DFT results

According to LDA, Na3InF6 [Fm-3m] (at 10 GPa) has a lowest optical phonon at the zone centre (negative if imaginary) of -188.2 cm⁻¹.
At the PET-OMat-S (machine-learned potential) level, ordered Sc0.8Al0.2N [R-3m] shows a lowest optical phonon at the zone centre (negative if imaginary) of 118.9 cm⁻¹.
According to MACE-MPA-0+D3(BJ) (machine-learned potential), ZrSSe [P3m1] (on the lattice of SnSSe) has a lowest optical phonon at the zone centre (negative if imaginary) of 124.9 cm⁻¹.
According to MACE-MPA-0 (machine-learned potential), MgZn2-type Mg2Ba has a lowest optical phonon at the zone centre (negative if imaginary) of 39.68 cm⁻¹.
At the PBE+D3(BJ) level, 1T-PtSe2 [P-3m1] (under uniaxial strain of +2.4% in the [1-100] direction) shows a lowest optical phonon at the zone centre (negative if imaginary) of 151.3 cm⁻¹.
According to GGA-PBEsol, Cd4Ni [I4/mmm] has a lowest optical phonon at the zone centre (negative if imaginary) of 49.46 cm⁻¹.
According to GGA-PBEsol, 2H-ScCuO2 has a lowest optical phonon at the zone centre (negative if imaginary) of 51.81 cm⁻¹, a mean electronic relative permittivity of 6.048, a long-wavelength refractive index (mean over directions) of 2.459 and a birefringence (extraordinary less ordinary index) of -0.163.
At the r²SCAN level, B3Al5N8 [Pm] shows a lowest optical phonon at the zone centre (negative if imaginary) of 128.3 cm⁻¹, a mean electronic relative permittivity of 4.514 and a long-wavelength refractive index (mean over directions) of 2.125.